Computed values

Crystal	Space group	System	Method	Result
GeCrF6	R-3	-	PBEsol+DMFT	theoretical band gap 1.8 eV
Pt2Zn4GaSi	P-6	-	PET-MAD-S 1.6 (machine-learned potential)	formation energy -0.4 eV per atom
hexagonal AlW2TaC2	P6_3/mmc	-	HSE06	density of states within about 0.4 eV of the Fermi level 0.398 states/eV per atom
Fe2P2N3Br3	P1	-	r2SCAN	largest spin moment on one atom 3.456 μB
tetragonal ordered Cd0.8Hg0.2Se	I-4	-	mBJ	hole mass (harmonic mean over directions) 0.340 m_e
In2AlSb3	I4/mmm	+3% uniaxial strain along [110]	r2SCAN	volume 27 Å³ per atom
trigonal In6Sr2Si	P-3m1	-	r2SCAN	volume 27 Å³ per atom
trigonal Cu2YBaGe2	P-3m1	-	LDA	density of states within about 0.2 eV of the Fermi level 0.411 states/eV per atom